First-principles data

Compound	Symmetry	System	Theory	Remark	Result
Mg4PdZn2	R-3m	(0001) surface, 7.2 Å film	HISS	-	calculated band gap E_g 0.00 eV
ScZr₃O	Pm3̄m	Sc-site Ti, sublattice concentration 1/8	DFT-PBEsol	-	density of states within about 0.4 eV of the Fermi energy 0.941 states/eV per atom
Ta₃VW₂	P4/mmm	(110) slab, 9.0 Å thin film	DFT-PBEsol	-	density of states within about 0.2 eV of the Fermi energy 1.066 states/eV per atom
Rb2TiF5	Immm	(010) surface, 6.3 Å film	DFT-HSE06	-	CBM depth below vacuum 2.14 eV
CsHg2GaTe4	I222	(001) surface, 4.7 Å film	PBEsol+D3	-	CBM depth below vacuum 3.13 eV
Cs₂Li₂HfSe₄	C222	Cs-site Ba, sublattice concentration 1/8	N12	doubtful: it includes the strain energy of another functional's geometry	substitutional energy 0.73 eV
Hf₄Ag₃AuCu₁₆	P4̄3m	-	DFT-PBEsol	-	ΔE_f -0.20 eV per atom
ZrPtGe	Pnma	-	DFT-r2SCAN	-	ΔE_f -1.08 eV per atom
Sr2Cu3S3O2	Imm2	-	DFT-PBEsol	doubtful: the cell and its end members may not have kept one structure	Sr₂Cu₃O₅–Sr₂Cu₃S₅ mixing energy (Immm endmembers as reference) 120.1 meV/atom
Ru₃Co	P6₃/mmc	-	DFT-HSE06	-	calculated band gap E_g 0.00 eV
AgIn₃As₂S₂	P4̄m2	neutral missing S atom, 32 atoms/cell	DFT-r2SCAN	-	mean outward NN displacement Δr around the defect -0.598 angstrom; maximum change in position of a host atom 0.878 angstrom
PdPt₅AlIn	Immm	-	r2SCAN+D3(BJ)	-	ΔE_f -0.56 eV per atom
Ac₂MnNiO₆	C2/m	neutral missing Ni atom, 40 atoms/cell	BEEF-vdW	-	cell spin magnetic moment 16 μB; largest on-site spin moment 2.834 μB
Cu3Ta2O8	P-1	-	SevenNet-0 (machine-learned potential)	not the ground state	ΔE_f -1.76 eV per atom
Sr₂La₂O₅	Cmce	La-site Ba, sublattice concentration 1/8	r2SCAN+D3(BJ)-ATM	-	substitutional energy 4.33 eV
In5Sn	R32	(10-10) surface, 4.9 Å film	DFT-PBEsol	-	surface energy per unit area 0.47 J m⁻²
W₂STe₃	Pm	-	r2SCAN+D3(BJ)	-	atomic volume 24.7 Å^3/atom
Rb₂TeBr₄I₂	I4/m	neutral Te on the I site, 36 atoms/cell	r2SCAN+rVV10	-	cell spin magnetic moment 1 μB; largest on-site spin moment 0.476 μB
Bi2Sb4S4Te5	-	Ge substituting for Bi (next to 2 S and 4 Te) in a sheet, 1 in 4	DFT-r2SCAN	doubtful	cell spin magnetic moment 1 μB
α-PbO2-type SnO2	Pbcn	Ag substituting for Sn, 1 in 8	PET-OMat-S (machine-learned potential)	-	substitutional energy 6.61 eV
CaAuZn₃	I4mm	(100) slab, 8.1 Å thin film	WC	-	workfunction 3.10 eV
Mg3Pd4In2	P-3m1	neutral Mg-on-In antisite, 36-atom cell, from the pure elements	DFT-r2SCAN	-	defect formation energy 0.01 eV
HfNAt	Pmmn	ultrathin sheet, 1L	r2SCAN+D3(BJ)	doubtful	hole effective mass (harmonic mean over directions) 0.250 m0
HfZr₂O	Pnna	neutral interstitial Zr, 32 atoms/cell	HISS	-	density of states within about 0.4 eV of the Fermi energy 0.384 states/eV per atom